{"formula": "LiNbO3-type GaFeO3", "sg": "R3c", "xc": "PBEsol", "remark": "not the ground state; doubtful: the cell and its end members may not have kept one structure", "mixing energy relative to Fe₂O₃ and Ga₂O₃ in the R3̄c structure [meV atom⁻¹]": 124.7}